Computed values

With r2SCAN+rVV10, we obtain for Pd3TiSe4 (P-43m, #215) a field gradient Vzz (Ti) of 0.00 ×10²¹ V/m², a field gradient Vzz (Se) of -22.1 ×10²¹ V/m² and a field gradient's asymmetry (Se) of 0.00.

Calculations on Pt4BiP (C2/m, #12) with DFT (r2SCAN) yield a field gradient Vzz (Bi) of -31.2 ×10²¹ V/m², a field gradient's asymmetry (Bi) of 0.71, a quadrupole coupling size (Bi) of 318 MHz, a highest NQR line (Bi) of 50.8 MHz, a field gradient Vzz (P) of -3.01 ×10²¹ V/m² and a field gradient's asymmetry (P) of 0.16.

With DFT (r2SCAN), we obtain for CaLa2Pd4Sb3 (P-4m2) a field gradient Vzz (Ca) of 3.76 ×10²¹ V/m², a field gradient's asymmetry (Ca) of 0.00, a quadrupole coupling size (Ca) of 3.71 MHz, a highest NQR line (Ca) of 0.795 MHz, a field gradient Vzz (La) of 6.50 ×10²¹ V/m² and a field gradient's asymmetry (La) of 0.25.

With r2SCAN+U, we obtain for CrTa2O5N (Cmmm) a field gradient Vzz (N) of -2.30 ×10²¹ V/m², a field gradient's asymmetry (N) of 0.46, a quadrupole coupling size (N) of 1.14 MHz and a highest NQR line (N) of 0.982 MHz.

With r2SCAN+rVV10, we obtain for AuICl2 (Pnma, #62) a field gradient Vzz (I) of -100 ×10²¹ V/m², a field gradient's asymmetry (I) of 0.37, a quadrupole coupling size (I) of 1668 MHz, a highest NQR line (I) of 488 MHz, a field gradient Vzz (Cl) of 27.4 ×10²¹ V/m² and a field gradient's asymmetry (Cl) of 0.25.

With DFT (r2SCAN), we obtain for IrCu5Ga2 (Pbam, #55) a field gradient Vzz (Ga) of 5.16 ×10²¹ V/m², a field gradient's asymmetry (Ga) of 0.01, a quadrupole coupling size (Ga) of 21.3 MHz and a highest NQR line (Ga) of 10.7 MHz.

With DFT (r2SCAN), we obtain for Nb10Mo (C2/m, #12) a field gradient Vzz (Mo) of 1.54 ×10²¹ V/m², a field gradient's asymmetry (Mo) of 0.33, a quadrupole coupling size (Mo) of 0.819 MHz and a highest NQR line (Mo) of 0.241 MHz.

Calculations on Dy2MgSi2 (P4/mbm, #127) with DFT (r2SCAN) yield a field gradient Vzz (Mg) of -0.25 ×10²¹ V/m², a field gradient's asymmetry (Mg) of 0.00, a quadrupole coupling size (Mg) of 1.19 MHz, a highest NQR line (Mg) of 0.357 MHz, a field gradient Vzz (Si) of -2.60 ×10²¹ V/m² and a field gradient's asymmetry (Si) of 0.82.